| Compound | Space group | Theory | Remark | Mixing energy relative to Fe$_{4}$CoPd$_{2}$Ni and Mn$_{4}$CoPd$_{2}$Ni in the I4/mmm structure [meV per atom] |
|---|---|---|---|---|
| MnFe$_{3}$CoPd$_{2}$Ni | No. 12 | BEEF-vdW | doubtful: it includes the strain energy of another functional's geometry | 42.28 |